DFT results

Formula	Space group	System	Theory	Median free path of the heat carriers [nm]	Median speed of heat-carrying phonons [km/s]	Median lifetime of heat-carrying phonons [ps]
Li<sub>2</sub>O<sub>5</sub>Si<sub>2</sub>	Ccc2	at 600 kelvin	r2SCAN	21	4.0	4.0
YCu3S3	R-3	at 300 K	r2SCAN	17	2.5	6.5